ordered BaHf$_{0.5}$Ti$_{0.5}$O$_{3}$ (P4/mmm, no. 123) by HSE (remark: doubtful: it includes the strain energy of another functional's geometry) → total energy with respect to the Pmm2-ordered phase 9.054 meV per atom
ordered Ba$_{0.5}$Sr$_{0.5}$ZrO$_{3}$ (Amm2, no. 38) by PW91 (remark: doubtful: it includes the strain energy of another functional's geometry) → total energy with respect to the Pmm2-ordered phase -1.767 meV per atom
ordered Sc$_{0.5}$Al$_{0.25}$In$_{0.25}$N (Pmmm, no. 47) by GGA-PBEsol → total energy with respect to the Pmm2-ordered phase -7.082 meV per atom
AgAlCd$_{2}$Te$_{4}$ (Amm2, no. 38) by GGA-PBEsol → total energy with respect to the Pmm2-ordered phase -14.69 meV per atom